Calculated properties

Calculations on the (010) surface plane of SnSi5 (tin silicide) [Imm2, No. 44] (film thickness: 11.9 Å, termination: H) with HSE06 yield a calculated band gap of 1.22 eV.
With r2SCAN, we obtain for the (100) surface of PdNiGaAs [Pmn21] (5.2 Å film) a mean distance to the nearest neighbour of 2.361 Å, a distance between the film's outermost nuclei of 3.478 Å and a shortest distance between two atoms of 2.288 Å.